First-principles data

We ran r2SCAN on Ru3NbHf2 (P4/mmm) and found that its D(E_F) is 0.57 per eV per atom.
When Sc3Mg2Ga4 (C2/m) is calculated with r2SCAN, the formation energy from the elements is -0.46 eV atom⁻¹.
We ran r2SCAN on In2Rh7Ba3 (R-3m) and found that its absorption cross section per particle volume (C_abs/V) for a small sphere immersed in water, 400 to 700 nm is 18 μm²/μm³ and its absorption cross section per particle volume (C_abs/V) for a small sphere immersed in water, 700 to 1350 nm is 4.2 μm²/μm³.
We ran r²SCAN+rVV10 shifted to the HSE06 gap on ThMnNa2Se4 (P2/m) and found that its calculated onset–gap separation (E_onset − E_gap) is 0.69 eV, its optical absorption edge at 10 μm⁻¹ (direct transitions only) is 3.48 eV, its 589 nm absorption coefficient due to k-conserving transitions is 0.0052 per μm and its theoretical maximum power conversion efficiency of a 0.5 μm thick solar cell from direct absorption is 7.6 %.
We ran r2SCAN on PtCu2Y2Ba3O10 (C2/m) and found that its 5d-projected electron count per Pt site in the occupied bands is 7.6, its occupied Pt 5d band centre relative to the VBM is -3.91 eV, its 2p-projected electron count per O site in the occupied bands is 5.1 and its occupied O 2p band centre relative to the VBM is -2.72 eV.
We ran r2SCAN on Ba3Mg4Pd4 (Immm) and found that its bare conduction-electron plasma energy E_p is 3.49 eV, its smallest principal Drude plasma energy ħω_p is 2.45 eV, its lowest plasmon energy is 6.64 eV, its −ε′/ε″ (633 nm) is 0.33, its fraction of incident sunlight absorbed by an opaque specimen is 42 % and its T_vis of a 10 nm film is 36 %.
When PdRh4Zr5 (P4/mmm) is calculated with r2SCAN, the R(450 nm) is 32 %, the R(550 nm) is 41 %, the R(633 nm) is 56 % and the R(650 nm) is 59 %.
When ScV3B8 (P6/mmm) is calculated with r2SCAN, the real part of the dielectric constant at a wavelength of 633 nm is -0.21 and the ε_2 at 633 nm is 21.
We ran r2SCAN on Li6MgBr2Cl6 (Fm-3m) and found that its volume is 19.3 Å³/atom.
When Zn2Au4MgY (R-3m) is calculated with r2SCAN, the calculated E_g is 0.00 eV.
We ran r2SCAN on NbAm2YbO6 (P2_1/c) and found that its Nb-site V_zz is -2.70 ×10²¹ V/m², its Nb-site field-gradient asymmetry parameter is 0.35, its unsigned quadrupole coupling constant (QCC) of Nb is 20.9 MHz and its highest NQR transition frequency for Nb is 3.45 MHz.
We ran r2SCAN on AgPdTi (P4/nmm) and found that its D(E_F) is 0.52 per eV per atom.
We ran r²SCAN+SOC on Nb3SI3Cl4 (P3m1) and found that its r2SCAN band gap with spin-orbit coupling is 0.91 eV.
We ran r²SCAN+rVV10 on NbHSeS (R3m) and found that its average Bader volume per Nb atom is 11.3 Å3, its average Bader volume per H atom is 4.2 Å3, its average Bader volume per Se atom is 25.2 Å3 and its average Bader volume per S atom is 23.5 Å3.
When RuNiMg4La2 (Amm2) is calculated with r2SCAN, the lanthanum 5d density of states at the Fermi energy per eV per lanthanum atom is 0.91, the lanthanum 4f density of states at the Fermi energy per eV per lanthanum atom is 0.12, the nickel 3d density of states at the Fermi energy per eV per nickel atom is 0.44 and the ruthenium 4d density of states at the Fermi energy per eV per ruthenium atom is 0.66.
When InSb-IV (Cmcm) is calculated with r²SCAN+rVV10, the 5s-projected electron count per In site in the occupied bands is 1.3, the In 5s-band center vs. E_F (occupied states) is -4.99 eV, the 5p-projected electron count per In site in the occupied bands is 1.7, the 5s-projected electron count per Sb site in the occupied bands is 1.6, the Sb 5s-band center vs. E_F (occupied states) is -9.17 eV and the 5p-projected electron count per Sb site in the occupied bands is 3.3.
We ran r2SCAN on NiMo4V5 (P4/mmm) and found that its reflectance dip wavelength is 420 nm and its reflectance at the dip minimum is 56 %.
We ran r2SCAN on Sn4ZrHf (Amm2) and found that its average net Bader charge per Hf atom is 1.29 e, its average net Bader charge per Zr atom is 1.27 e and its average net Bader charge per Sn atom is -0.64 e.
We ran r2SCAN on YCuGe2 (P21/m) and found that its formation energy from the elements is -0.54 eV atom⁻¹.
When Ba8Sb3AsI4 (R-3m) is calculated with r²SCAN+rVV10, the Sb-site V_zz is 4.72 ×10²¹ V/m², the Sb-site field-gradient asymmetry parameter is 0.34, the unsigned quadrupole coupling constant (QCC) of Sb is 62.0 MHz, the highest NQR transition frequency for Sb is 18.2 MHz, the As-site V_zz is 3.15 ×10²¹ V/m² and the As-site field-gradient asymmetry parameter is 0.00.
We ran r2SCAN on GaBeF5 (C2/c) and found that its Be-site V_zz is 0.046 ×10²¹ V/m², its Be-site field-gradient asymmetry parameter is 0.25, its unsigned quadrupole coupling constant (QCC) of Be is 0.058 MHz, its highest NQR transition frequency for Be is 0.029 MHz, its Ga-site V_zz is -1.03 ×10²¹ V/m² and its Ga-site field-gradient asymmetry parameter is 0.69.
When InAuCa2 (P4/mmm) is calculated with r2SCAN, the calculated energy gap including spin-orbit interaction is 0.00 eV.
When Sc3IrZn (Cmcm) is calculated with r2SCAN, the scandium 3d density of states at the Fermi energy per eV per scandium atom is 0.47, the iridium 5d density of states at the Fermi energy per eV per iridium atom is 0.31 and the zinc 3d density of states at the Fermi energy per eV per zinc atom is 0.009.
When Sn2CaSrP2 (P4mm) is calculated with r²SCAN+rVV10, the average interband contribution to Im(ε) in the 800–2500 nm range is 5.4.
We ran r2SCAN on Au5PtPd6 (Cmmm) and found that its real part of the dielectric constant at a wavelength of 633 nm is -10 and its ε_2 at 633 nm is 17.
When Cu3Mn2F12·12H2O (P-1) is calculated with r²SCAN+U, the 3d-projected electron count per Cu site in the occupied bands is 9.2, the occupied Cu 3d band centre relative to the VBM is -3.49 eV, the 3d-projected electron count per Mn site in the occupied bands is 4.8, the occupied Mn 3d band centre relative to the VBM is -3.62 eV, the 2p-projected electron count per O site in the occupied bands is 5.0 and the occupied O 2p band centre relative to the VBM is -4.84 eV.
When In5TlSe7 (P2_1/m) is calculated with r²SCAN+rVV10, the Tl-site V_zz is 5.77 ×10²¹ V/m² and the Tl-site field-gradient asymmetry parameter is 0.07.
When Rb2SHI (P2_1/m) is calculated with r²SCAN+rVV10 shifted to the HSE06 gap, the refractive index (589 nm, 29° from c) is 1.72, the refractive index along the b axis at 589 nm is 1.73 and the refractive index at 589 nm in a direction 20° from the a axis is 1.74.
We ran r²SCAN+rVV10 on IrRbH2Cl8 (P-1) and found that its conduction-band effective mass is 26.00 mₑ.
When MnCu2BaCl8 (C2/m) is calculated with r²SCAN+U+rVV10, the effective mass of electrons along the crystallographic b axis is 0.83 mₑ, the m_n* at 6° to the bc-plane normal is 3.0 mₑ and the m_e* at 6° from c is 8.9 mₑ.
We ran r2SCAN on Zn5Rh4Ni (P4/mmm) and found that its Ni-site V_zz is -2.20 ×10²¹ V/m², its Ni-site field-gradient asymmetry parameter is 0.00, its unsigned quadrupole coupling constant (QCC) of Ni is 8.62 MHz and its highest NQR transition frequency for Ni is 4.31 MHz.
When Hf3NiS6 (R-3) is calculated with r2SCAN, the D(E_F) is 0.29 per eV per atom.